Computed values

[r2SCAN on HSE06 geometries] monoclinic hafnium oxide (P21/c), interstitial Cu atom adjacent to Sr substituting for Hf (Cu_i–Sr_Hf), q = 0, S = 1/2, approximately C1 symmetry: spin population summed over all Cu atoms = 0.56 electrons, spin population summed over all Hf atoms = -0.01 electrons, spin population summed over all O atoms = 0.45 electrons, spin population summed over all Sr atoms = 0.00 electrons
[HSE] hexagonal lanthanum oxide, Cu substituting for La (Cu_La), q = +1, S = 1/2, approximately C1 symmetry (remark: a lower, rearranged state exists): spin population summed over all Cu atoms = 0.00 electrons, spin population summed over all La atoms = -0.01 electrons, spin population summed over all O atoms = 1.01 electrons
[PBEsol on HSE06 geometries] rutile SnO2 (P42/mnm), Cu on Sn's site, charge 0, spin 3/2, about C2v symmetry (remark: the ground state is unsure): spin population summed over all Cu atoms = 0.94 electrons, spin population summed over all O atoms = 2.07 electrons, spin population summed over all Sn atoms = 0.00 electrons